| Compound | Space group | Method | ΔH_f [eV/atom] |
|---|---|---|---|
| Pd3Zn | I4/mmm | DFT (r2SCAN) | -0.34 |
| SnCa2GeSe4 | No. 10 | r²SCAN+rVV10 | -1.25 |